- surface step SiI(ads) → I(ads) + Si(ads) on TaSi<sub>2</sub>(10-12) with Si termination: rev-vdW-DF2 (remark: this method missed its lab check; the saddle is mainly another motion than the bond's breaking) activation barrier from the adsorbed reactant 0.45 eV
- monoclinic ZrO2 (P21/c), vacancy on O's site, fourfold O site, charge +2, no free-carrier scattering, 1e20 defects/cm³, averaged over directions: r2SCAN + T-matrix and Boltzmann transport (remark: this method missed its lab check on dopants that give free carriers; the defect's scattering is probably a little low; the host's anharmonic force constants fit less well than usual; a lower structure may have been missed; this charge state may not be the stable one) reduction of the lattice thermal conductivity at 300 K 17 %, added thermal resistivity at 300 K 18 m K/kW
- [Ir(NH<sub>3</sub>)<sub>5</sub>(H<sub>2</sub>O)]³⁺ complex in water, octahedral coordination, spin singlet: B3LYP-D4/C-PCM with no outer waters highest harmonic wavenumber 3780 cm-1
- aluminum nitride (AlN) (P6<sub>3</sub>mc, no. 186), ordered C-for-N substitution (1 per 8 N sites), wurtzite structure, neutral Al8N7C cell of symmetry Cm, in shear on (10-10) along [-12-10], other stresses relaxed: RPBE (remark: the magnetic moment jumps along the path; the cell distorts with no load, and only one orientation of that was followed) true shear stress (at 1.4% shear strain) 1.20 GPa, true shear stress (at 3.5% shear strain) 2.79 GPa, true shear stress (at 7% shear strain) 5.76 GPa, true shear stress (at 10.5% shear strain) 8.29 GPa, true shear stress (at 14% shear strain) 11.2 GPa, true shear stress (at 17.5% shear strain) 13.4 GPa
- clean Ru(0001) surface versus an a-Ta<sub>2</sub>O<sub>5</sub> surface with 4.7 OH groups per nm², initial uptake of tricarbonyl(trimethylenemethane)ruthenium after the inhibitor bis(dimethylamino)dimethylsilane (100 Pa; a full layer wherever it stays), precursor gas at 10 Pa: transition-state theory on rev-vdW-DF2//r2SCAN+rVV10 (no better than guessing on published processes) (remark: this method missed its lab check on sticking probabilities; first steps on ideal surfaces, not a film's selectivity; one patch of a glass that a learned potential made; the slab has a lower form; this approach missed its lab check on selectivity; uptake on Ru(0001) may be too high) log10 of the uptake rate on Ru(0001) over that on Ta2O5 (150 °C) 10.0
- beta-gallium oxide, (v<sub>Ga</sub>–N<sub>O</sub>) defect complex, charge +3, at a 4-fold site of Ga and a 3-fold site of O, C1 but nearly Cs symmetry, local vibrational mode: the 2nd highest of 3: DFT-r2SCAN (remark: the defect's name may not fit its relaxed structure) share of the mode's kinetic energy (on the defect's N) 0.72, share of the mode's kinetic energy (on an O 1.34 Å from the defect's N, the highest in share of 3 such) 0.09, share of the mode's kinetic energy (on an O 1.34 Å from the defect's N, the 2nd highest in share of 3 such) 0.08, share of the mode's kinetic energy (on an O 1.34 Å from the defect's N, the 3rd highest in share of 3 such) 0.07
- gallium arsenide (GaAs), point defect La<sub>Ga</sub>, charge state 0, optimized geometry with off-center La, 1E20 defects/cc: HSE06 (partly with r2SCAN force constants) + T-matrix and Boltzmann transport (remark: the same calculation in r2SCAN missed its lab check; from a small supercell, whose images affect the defect strongly; rough, as an atom is too loosely held to be harmonic) lattice thermal conductivity at 300 K (free paths limited by boundaries to 20 nm) 5.07 W/(m K), lattice thermal conductivity at 300 K (free paths limited by boundaries to 100 nm) 8.88 W/(m K), lattice thermal conductivity at 300 K (free paths limited by boundaries to 1000 nm) 12.8 W/(m K)
- HfZrO4 (Cmmm), Na on Zr's site, with the pure elements as reservoirs: DFT-HSE06 (remark: a hybrid suits this metal reservoir poorly; not checked against measurements) formation energy with Fermi level in mid gap 7.36 eV, most stable charge with Fermi level in mid gap -3 e, formation energy with Fermi level at valence band top (charge +1) 11.62 eV, formation energy with Fermi level at valence band top (charge 0) 12.15 eV, formation energy with Fermi level at valence band top (charge -3) 15.34 eV
- Ir(111) surface with a 1/4 ML (2×2) oxygen overlayer in fcc hollow sites, C atom (bonded to H and 2 C; one of 4 alike) of intact adsorbed benzotriazole, adsorbate coverage of 0.98 per nm²: RPBE ΔSCF on r2SCAN+rVV10 geometries (remark: not checked against measurements; a charge-transfer final state, so the main line may lie higher) core-level C 1s binding-energy shift (relative to C bonded to H and 2 C in gaseous benzotriazole, 1.38 and 1.40 Å from its heavy neighbours, after adding the adsorbate-free surface's work function) -0.61 eV
- a-InGaZnO<sub>4</sub> model prepared by cooling at 3 K/ps, Ga atom (bonded to 4 O; 2.44 Å from the defect) at interstitial H (charge -1; as a hydroxyl; nearest metals Ga at 2.4 Å, Zn at 2.5 Å, Ga at 2.5 Å, Zn at 2.7 Å and Zn at 2.8 Å): HSE06 on r2SCAN geometries (remark: such values missed their lab check; a learned potential made the glass; it may ionize in a larger cell; metals trap two of the electrons, and in HSE06 such forms are almost never as stable as charge +1; includes a lasting rearrangement of the glass) quadrupole coupling C_Q of ⁷¹Ga -22.8 MHz
- ZrO<sub>2</sub> in the polar orthorhombic Pca2_1 structure with Al replacing 6.25% and Ge replacing 3.12% of the cations, charge-balanced by vacancies on 1.56% of the O sites, σ = 0, single SQS configuration, Zr<sub>29</sub>Al<sub>2</sub>GeO<sub>63</sub>: DFT-r2SCAN (remark: not checked against measurements; the polar phase is strongly distorted) mean optical permittivity 4.88
- scandium-doped wurtzite GaN (8.33% of cation sites), uniform switching path through layered-hexagonal, (0001) film, ε<sub>biax</sub> = +1%, one quasirandom Ga<sub>44</sub>Sc<sub>4</sub>N<sub>48</sub> cell: r2SCAN+rVV10 volume per cation site (at the transition state) 22.30 Å³, c/a ratio (at the transition state) 1.517, computed band gap (at the transition state) 2.28 eV